Task: estimate the HSE result for self-trapped holes (a peroxide at charge +2) in amorphous InGaZnO4 of low density (5.24 g/cm³) (on atoms within a few Å of an O site at the top of the valence band, originally bonded to Ga at 1.88 Å, Zn at 1.90 Å, In at 2.06 Å) (remark: a learned potential made the glass; not checked against measurements, and a related check on crystals missed; a single hole may be bound too weakly; one site in one model).
Answer: effective correlation energy U -0.40 eV